Calculated properties

| Compound | Functional | Energy from the start [eV] |
|---|---|---|
| HfO2: monoclinic HfO2 with 2 Al added, and 2 Hf and 1 O removed, structure 9b6ef9 | PBEsol | 0.28 |